DFT results

With r2SCAN meta-GGA, we obtain for the (21-31) surface of Ag6BiF12 (space group R-3) a work function of 6.56 eV.
With r2SCAN meta-GGA, we obtain for the (015) surface of ZrNb3 (space group Immm) a work function of 3.74 eV.
With r2SCAN meta-GGA, we obtain for Ca5Au2(100) (space group C2/c, #15) a work function of 2.68 eV.
With HSE06+D3, we obtain for LaSbS3 (space group P21/c) a volume of 23.9 Å³/atom.
Calculations on Sr2MgAs2 (space group Ibam, #72) with r²SCAN+rVV10 yield a lattice thermal conductivity along a at 300 K by the Boltzmann equation in r2SCAN of 2.55 W/(m K), a lattice thermal conductivity along b at 300 K by the Boltzmann equation in r2SCAN of 2.06 W/(m K), a lattice thermal conductivity along c at 300 K by the Boltzmann equation in r2SCAN of 3.28 W/(m K), a free path beyond which half of the heat is carried at 300 K by the Boltzmann equation in r2SCAN of 13.6 nm, a mean lattice thermal conductivity with one isotope of each element at 300 K by the Boltzmann equation in r2SCAN of 2.66 W/(m K) and a share of the heat-carrying phonons' scattering that is by four-phonon collisions at 300 K by the Boltzmann equation in r2SCAN of 8.4 %.
With HSEsol, we obtain for KNa2P (space group Pmmn, #59) a formation energy of -0.33 eV/atom.
With r²SCAN+rVV10, we obtain for Tl2Ca3I8 (space group C2/m) a net magnetic moment of 0.00 μB/atom.
With r2SCAN meta-GGA, we obtain for SrSm2O4 (space group Fd-3m) a formation energy of -3.48 eV/atom.